First-principles data

SG4 run on Cu6In2N [Fm-3m, no. 225] finished: heat of formation = 0.2 eV atom⁻¹
DFT-HSE06 run on ordered Rb0.5K0.5Cl [Fm-3m, no. 225] finished: heat of formation = -2.0 eV atom⁻¹
PET-OMat-S (machine-learned potential) run on ScInSSe [R3m, no. 160] finished: Hill shear modulus = 18.68 GPa, Hill-averaged Young's modulus = 47.50 GPa, single-crystal elastic constant C11 = 68.94 GPa, single-crystal elastic constant C12 = 19.50 GPa, single-crystal elastic constant C13 = 16.58 GPa, single-crystal elastic constant C33 = 68.48 GPa
DFT (LDA) run on Cu2InGaS4 [I-4, no. 82] finished: cell volume per atom = 19 Å³ per atom
DFT-r2SCAN run on TaNi2Cu [I-4m2, no. 119] finished: basal-plane resistivity due to electron-phonon scattering at 300 K = 56.58 uOhm cm, c-axis ρe-ph at 300 K = 264.9 uOhm cm, λe-ph = 1.132, conduction-electron mean free path at 300 K = 3.116 nm
DFT-r2SCAN run on Cd2Ta2O7 [Fd-3m, no. 227] (remark: without LO-TO splitting) finished: maximum zone-center phonon frequency (no LO-TO splitting) = 922 cm^-1
HISS run on ordered W0.5Mo0.5Rh [Pmmm, no. 47] finished: cell volume per atom = 14 Å³ per atom
PET-OMat-S+D3(BJ) (machine-learned potential) run on AgCaCoH6 [F-43m] finished: K0 = 65 GPa